{"formula": "Ga₃AlP₃Sb", "sg": "R3m", "xc": "DFT (PBEsol)", "average electron effective mass [mₑ]": 0.13}
{"formula": "Nb₂Cu intermetallic", "sg": "I4/mcm", "xc": "DFT (r2SCAN)", "mean density of states in a window of roughly ±0.2 eV centred on EF [states/eV per atom]": 0.818}
{"formula": "LuDyO4", "sg": "Cm", "xc": "DFT (PBEsol)", "average of the 7 shortest interatomic distances from the Dy site [Å]": 2.309}
{"formula": "La₂Zr₂O₅Te₂", "sg": "I4/mmm", "case": "at 6 GPa", "xc": "r²SCAN+rVV10", "volume per atom [Å³ per atom]": 19.2}
{"formula": "CaGa₃Al₄ intermetallic", "sg": "P4/mmm", "xc": "DFT (r2SCAN)", "volume per atom [Å³ per atom]": 19.5}
{"formula": "ScZnNiIn", "sg": "F-43m", "xc": "DFT-LDA", "volume per atom [Å³ per atom]": 15.3}
{"formula": "calcium gallium nitride Ca₃GaN₃", "sg": "P4/mmm", "xc": "PET-MAD-S 1.6 (machine-learned potential)", "Hill shear modulus [GPa]": 38.30, "aggregate Young's modulus Y (VRH) [GPa]": 98.54, "single-crystal elastic constant C11 [GPa]": 138.3, "single-crystal elastic constant C12 [GPa]": 35.59, "single-crystal elastic constant C13 [GPa]": 47.51, "single-crystal elastic constant C33 [GPa]": 156.9}
{"formula": "LaYOs₄ intermetallic", "sg": "F4̄3m", "xc": "SevenNet-0 (machine-learned potential)", "Hill shear modulus [GPa]": 12.22, "aggregate Young's modulus Y (VRH) [GPa]": 35.88, "single-crystal elastic constant C11 [GPa]": 195.2, "single-crystal elastic constant C12 [GPa]": 183.2, "single-crystal elastic constant C44 [GPa]": 19.62, "isotropic Poisson ratio (VRH)": 0.468}
{"formula": "MgCdZnO3", "sg": "Cm", "xc": "PET-OMAD-S (machine-learned potential)", "Hill shear modulus [GPa]": 32.58, "aggregate Young's modulus Y (VRH) [GPa]": 89.63, "isotropic Poisson ratio (VRH)": 0.376, "polycrystalline longitudinal sound velocity [km s⁻¹]": 5.567, "speed of sound (shear waves, polycrystal) [km s⁻¹]": 2.486, "Debye temperature from elastic wave velocities [K]": 353.9}
{"formula": "K₃MgZnBiO₆", "sg": "C2", "xc": "DFT (PBEsol)", "formation energy [eV atom⁻¹]": -1.58}
{"formula": "ZrPtSe₂Te₂", "sg": "P3m1", "xc": "HSE06+D3(BJ)", "remark": "without LO-TO splitting", "highest-frequency Γ mode without LO–TO splitting [cm^-1]": 260}
{"formula": "Li3MgLa2Pd4", "sg": "C222", "xc": "DFT (PBEsol)", "formation energy [eV atom⁻¹]": -0.54}
{"formula": "MoPt₂Ni₂ intermetallic", "sg": "C2/m", "xc": "DFT-LDA", "calculated band gap [eV]": 0.00}
{"formula": "Ga₆P₃SbAs₂", "sg": "Cm", "xc": "r²SCAN+D3(BJ)-ATM", "calculated lowest direct bandgap [eV]": 0.675}
{"formula": "chalcopyrite AgGaS2", "sg": "I-42d", "xc": "hybrid DFT (HSE06)", "calculated band gap [eV]": 2.23, "observed": "band gap 2.55 eV (chalcopyrite)"}
{"formula": "WSSe", "sg": "P3m1", "xc": "r²SCAN+D3(BJ)", "volumetric mass density [g/cc]": 8.505, "average nearest-neighbor distance [Å]": 2.457, "lattice constant a [Å]": 3.230, "average of the 6 shortest interatomic distances from the W site [Å]": 2.467}